{"formula": "trigonal Ga4B2As3Sb3", "sg": "No. 156", "case": "biaxial ε_∥ = +1%, (0001) plane", "xc": "MACE-MPA-0 (machine-learned potential)", "elastic strain energy [meV atom⁻¹]": 1.318, "avg. in-plane stress (+ = tension) [GPa]": 0.923}
{"formula": "GeTiO4", "sg": "Cc", "case": "+1% biaxial strain in the (100) plane", "xc": "SevenNet-0 (machine-learned potential)", "elastic strain energy [meV atom⁻¹]": 0.333, "avg. in-plane stress (+ = tension) [GPa]": 0.210}
{"formula": "1T-TiS2", "sg": "No. 164", "case": "+2% axial strain along [11-20] at fixed cross-section", "xc": "r2SCAN+rVV10", "elastic strain energy [meV atom⁻¹]": 3.214, "uniaxial stress (+ tensile, − compressive) [GPa]": 2.985}
{"formula": "hexagonal La2O3", "sg": "P-3m1", "case": "+2.4% shear strain between [0001] and [11-20]", "xc": "PET-MAD-S 1.6+D3(BJ) (machine-learned potential)", "elastic strain energy [meV atom⁻¹]": 1.566, "shear stress τ [GPa]": 1.319}
{"formula": "rhombohedral ordered GaTe0.5Se0.5", "sg": "No. 160", "case": "biaxial ε_∥ = -1.5%, (0001) plane", "xc": "SevenNet-l3i5+D3(BJ) (machine-learned potential)", "elastic strain energy [meV atom⁻¹]": 2.900, "avg. in-plane stress (+ = tension) [GPa]": -1.116}
{"formula": "orthorhombic B2NP", "sg": "No. 31", "case": "+5.4% [100]/[010] shear strain", "xc": "GFN1-xTB (tight binding)", "elastic strain energy [meV atom⁻¹]": 15.07, "shear stress τ [GPa]": 10.12}
{"formula": "SnPbGe3Si3", "sg": "Pm", "case": "+0.8% biaxial strain in the (001) plane", "xc": "GFN1-xTB (tight binding)", "elastic strain energy [meV atom⁻¹]": 0.933, "avg. in-plane stress (+ = tension) [GPa]": 0.712}
{"formula": "ε1-Cu3Ge", "case": "biaxial ε_∥ = +3%, (010) plane", "xc": "r2SCAN", "remark": "doubtful", "elastic strain energy [meV atom⁻¹]": 12.30}
{"formula": "tetragonal PdNiRh4La2B2", "sg": "No. 139", "case": "+1.5% [001] uniaxial strain", "xc": "MACE-MPA-0 (machine-learned potential)", "elastic strain energy [meV atom⁻¹]": 1.784, "uniaxial stress (+ tensile, − compressive) [GPa]": 2.424}
{"formula": "monoclinic La4S2TeSeH4", "sg": "No. 12", "case": "ε_biax = +2.4% in the (001) plane, all other strains zero", "xc": "mBEEF", "elastic strain energy [meV atom⁻¹]": 10.72, "avg. in-plane stress (+ = tension) [GPa]": 3.581}
{"formula": "tetragonal GaCuMg2Se4", "sg": "No. 121", "case": "+2.4% [110] uniaxial strain", "xc": "r2SCAN", "elastic strain energy [meV atom⁻¹]": 2.706, "uniaxial stress (+ tensile, − compressive) [GPa]": 1.478}
{"formula": "monoclinic SbS2", "sg": "No. 12", "case": "biaxial ε_∥ = -1%, (001) plane", "xc": "SCAN+rVV10", "elastic strain energy [meV atom⁻¹]": 1.908, "avg. in-plane stress (+ = tension) [GPa]": -1.035}
{"formula": "tetragonal NiPd2Sc3", "sg": "No. 123", "case": "-2% [110] uniaxial strain", "xc": "optB88-vdW", "remark": "doubtful", "elastic strain energy [meV atom⁻¹]": 2.185}
{"formula": "ScInAlN3", "sg": "P3m1", "case": "+2% biaxial strain in the (0001) plane, other dimensions held", "xc": "r2SCAN+rVV10", "elastic strain energy [meV atom⁻¹]": 14.16, "avg. in-plane stress (+ = tension) [GPa]": 10.32}
{"formula": "hexagonal Ag3Ti", "sg": "No. 194", "case": "biaxial ε_∥ = -2%, (0001) plane", "xc": "r2SCAN", "remark": "doubtful", "elastic strain energy [meV atom⁻¹]": 10.26, "avg. in-plane stress (+ = tension) [GPa]": -4.893}
{"formula": "monoclinic ordered Sn0.5Ge0.5S0.5Te0.5", "sg": "No. 6", "case": "biaxial ε_∥ = -1%, (100) plane", "xc": "rev-vdW-DF2", "elastic strain energy [meV atom⁻¹]": 0.950, "avg. in-plane stress (+ = tension) [GPa]": -0.545}